Simulation summary

| crystal | space group | functional | Cd–neighbour distance averaged over the 5 closest atoms [Å] |
|---|---|---|---|
| CdAl4O7 | C2/c, monoclinic | r2SCAN meta-GGA | 2.279 |
| Zn3CdAs4O14 | P1, triclinic | r2SCAN meta-GGA | 2.280 |